Calculated properties

- rearranged F-bearing amorphous HfO2 surface in which 3.3 O atoms per nm² have each been replaced by 2 F, 1.20 nm² cell: HSE06//r2SCAN+rVV10 (remark: a rebuilt layer, which a real surface needn't reach; one patch of a glass that a learned potential made; the slab may be too thin) shift of the vacuum level from the unmodified surface (against the potential deep in the slab) 0.56 eV